Simulation summary

According to DFT-HSE06, a Sn_Se center in cristobalite-like germanium diselenide (space group I-42d, no. 122) has a nearest-neighbour distance dNN of Sn (neighbour: Se), charge +2 of 2.78 Å, an off-centre displacement of the Sn atom at charge +2 of 1.77 Å, a nearest-neighbour distance dNN of Sn (neighbour: Ge), charge 0 of 2.74 Å, an off-centre displacement of the Sn atom at charge 0 of 1.06 Å, a nearest-neighbour distance dNN of Sn (neighbour: Se), charge -2 of 2.70 Å and an off-centre displacement of the Sn atom at charge -2 of 0.94 Å.